First-principles data

DFT-r2SCAN predicts that N on B's site next to interstitial H in h-BN [P63/mmc] (at the measured lattice, charge +1) (remark: such values missed their lab check) has an initial-state chemical shift of the nitrogen 1s binding energy for one atom 0.5 Å from the centre of the defect, referenced to the perfect lattice of 7.94 eV, an initial-state contribution to the N 1s XPS binding-energy shift from the pristine crystal, averaged over 3 atoms 1.7 Å from the defect centre of 3.08 eV, an initial-state chemical shift of the nitrogen 1s binding energy for one atom 2.4 Å from the centre of the defect, referenced to the perfect lattice of 1.21 eV and an initial-state chemical shift of the nitrogen 1s binding energy for one atom 3.0 Å from the centre of the defect, referenced to the perfect lattice of 1.05 eV.

DFT-r2SCAN gives Ti on Al's site next to Zr on Al's site in wurtzite AlN [P63mc] (charge -2) (remark: such values missed their lab check) an initial-state chemical shift of the nitrogen 1s binding energy for one atom 4.1 Å from the centre of the defect, referenced to the perfect lattice of -0.38 eV.

DFT-r2SCAN gives the (Be_Ga + Sc_Ga) complex in GaN (in the q = -1 charge state) (remark: such values missed their lab check) an initial-state chemical shift of the nitrogen 1s binding energy for one atom 1.1 Å from the centre of the defect, referenced to the perfect lattice of -1.38 eV, an initial-state chemical shift of the nitrogen 1s binding energy for one atom 2.0 Å from the centre of the defect, referenced to the perfect lattice of -0.69 eV, an initial-state contribution to the N 1s XPS binding-energy shift from the pristine crystal, averaged over 2 atoms 2.7 Å from the defect centre of -0.84 eV, an initial-state contribution to the N 1s XPS binding-energy shift from the pristine crystal, averaged over 2 atoms 2.9 Å from the defect centre of -0.85 eV and an initial-state chemical shift of the nitrogen 1s binding energy for one atom 3.5 Å from the centre of the defect, referenced to the perfect lattice of -0.67 eV.